Calculated properties

1. Pt2PdAl (P4/mbm): HSE03 density of states within about 0.4 eV of the Fermi level 0.469 states/eV per atom
2. CuRbFCl2 (I4/mcm, #140), S-for-F substitution, 1 in 6: HSE06 hybrid DFT density of states within about 0.4 eV of the Fermi level 0.177 states/eV per atom
3. Ag3Cu4 (R3), neutral Cu vacancy (site 2 of 2), 28-atom cell: DFT (PBEsol) density of states within about 0.4 eV of the Fermi level 0.291 states/eV per atom
4. MnSe (R-3m), neutral Se vacancy (site 1 of 2), 24-atom cell: DFT (PBEsol) (remark: not the ground state; doubtful: the average over energy may be far from the value at the Fermi level itself, and can even change the other way) density of states within about 0.4 eV of the Fermi level 0.798 states/eV per atom
5. Co2In2SnSb (Cm): DFT-LDA density of states within about 0.4 eV of the Fermi level 0.736 states/eV per atom
6. Pd2Ti (I4/mmm, #139), Sn-for-Pd substitution, 1 in 18: MS0 density of states within about 0.4 eV of the Fermi level 0.504 states/eV per atom
7. CuPtFe (Imm2, #44), neutral Fe antisite on the Cu site, 27-atom cell: r2SCAN+rVV10 density of states within about 0.4 eV of the Fermi level 0.533 states/eV per atom, spin polarisation near the Fermi level -48.38 %, net spin moment of the cell 34.5 μB, largest spin moment on one atom 3.288 μB
8. Fe7Hf2 (C2/m, #12), neutral vacant Fe site (site 3 of 3), 36-atom cell: DFT (PBEsol) density of states within about 0.4 eV of the Fermi level 1.053 states/eV per atom, spin polarisation near the Fermi level -15.31 %, net spin moment of the cell 48.13 μB, largest spin moment on one atom 2.229 μB